{"compound": "MgRh3Zn2O8", "space_group": "#166", "system": "neutral Mg_Rh defect, 28-atom cell", "method": "HSE06", "density of states within about 0.4 eV of the Fermi level [states/eV per atom]": 0.253}
{"compound": "W3Ni2N", "space_group": "#213", "method": "r2SCAN+rVV10", "density of states within about 0.4 eV of the Fermi level [states/eV per atom]": 0.543}
{"compound": "Mg3Y3Rh2Zn", "space_group": "#157", "system": "neutral O_i defect, 27-atom cell", "method": "HISS", "density of states within about 0.4 eV of the Fermi level [states/eV per atom]": 0.487}
{"compound": "Mg9La17Y", "space_group": "#107", "method": "HISS", "density of states within about 0.4 eV of the Fermi level [states/eV per atom]": 0.937}
{"compound": "YbRu2P2", "space_group": "I4/mmm", "system": "neutral P-on-Ru antisite, 25-atom cell", "method": "HSE12", "density of states within about 0.4 eV of the Fermi level [states/eV per atom]": 0.260}
{"compound": "Cu7Ge", "space_group": "#225", "system": "Sb_Ge defect, 1 in 4", "method": "PBEsol", "remark": "doubtful", "density of states within about 0.4 eV of the Fermi level [states/eV per atom]": 0.316}
{"compound": "Ca2Rh3AlSi4", "space_group": "#115", "system": "neutral Vac_Si defect (site 1 of 3), 30-atom cell", "method": "WC", "density of states within about 0.4 eV of the Fermi level [states/eV per atom]": 0.498}
{"compound": "VCo3Ni2", "space_group": "#12", "method": "MS1", "remark": "doubtful", "density of states within about 0.4 eV of the Fermi level [states/eV per atom]": 0.706, "spin polarisation near the Fermi level [%]": -35.67, "largest spin moment on one atom [μB]": 1.769}
{"compound": "CrMn2C", "space_group": "Cmcm", "system": "neutral C vacancy, 24-atom cell", "method": "mTASK", "density of states within about 0.4 eV of the Fermi level [states/eV per atom]": 0.847}
{"compound": "Zr2MoGe2", "space_group": "#127", "method": "HSE06", "density of states within about 0.4 eV of the Fermi level [states/eV per atom]": 0.267}
{"compound": "ordered In0.6Al0.4As", "space_group": "#12", "system": "neutral Vac_Al defect, 30-atom cell", "method": "r2SCAN+rVV10", "density of states within about 0.4 eV of the Fermi level [states/eV per atom]": 0.473}
{"compound": "YFe4Ni8", "space_group": "C2/m", "method": "r²SCAN", "density of states within about 0.4 eV of the Fermi level [states/eV per atom]": 0.788, "spin polarisation near the Fermi level [%]": -57.85, "largest spin moment on one atom [μB]": 2.900}
{"compound": "Ag3Zn4Al2", "space_group": "#12", "system": "neutral Vac_Ag defect (next to 2 Ag, 4 Al and 6 Zn), 36-atom cell", "method": "PBEsol", "density of states within about 0.4 eV of the Fermi level [states/eV per atom]": 0.323}
{"compound": "BaPd2Sb2", "space_group": "P4/nmm", "method": "mBEEF", "density of states within about 0.4 eV of the Fermi level [states/eV per atom]": 0.503}
{"compound": "SrY2Ag2Al7", "space_group": "#166", "system": "Ga_Al defect (7-fold site), 1 in 28", "method": "HSE06", "density of states within about 0.4 eV of the Fermi level [states/eV per atom]": 0.320}
{"compound": "TiCo2P2", "space_group": "#164", "system": "Fe_Co defect, 25% Fe", "method": "HSE06", "density of states within about 0.4 eV of the Fermi level [states/eV per atom]": 0.413}